Calculated properties

crystal & case & theory & remark & infrared intensity (per cell, field normal to the surface) [km/mol] \\
\hline
otherwise H-covered Si(110) & band of the antisymmetric Si-H stretch of SiH3 bonded to Si (one mode per cell) at the reacting site after the step Si2H6(g) → Si2H5* + H* (at two bonded surface atoms (bare Si and bare Si)), 1.3 nm² cell & r²SCAN+rVV10 & not checked against measurements; the product may have lower forms & 1.8 \\